Simulation summary

Task: estimate the PBEsol result for orthorhombic cesium silver tantalum sulfide (Cs2AgTaS4) (Fddd, No. 70) (+1% axial strain in the [001] direction).
Answer: energy relative to the unstrained cell 0.111 meV/atom and uniaxial stress, positive in tension 0.179 GPa

Q: What does GFN1-xTB (tight binding) give for hexagonal-diamond Ge (-1.5% axial strain in the [11-20] direction)?
A: The energy relative to the unstrained cell is 1.646 meV/atom and the uniaxial stress, positive in tension is -1.478 GPa.

Q: What does PBEsol give for monoclinic GeSi3O8 (C2, No. 5) (+1.6% (001) biaxial strain, out-of-plane dimension fixed)?
A: The energy relative to the unstrained cell is 0.678 meV/atom and the mean in-plane stress, positive in tension is 0.792 GPa.

Task: estimate the LDA result for BiSb3Te6 (R3m) (+1% biaxial strain in the (0001) plane).
Answer: energy relative to the unstrained cell 1.395 meV/atom and mean in-plane stress, positive in tension 0.693 GPa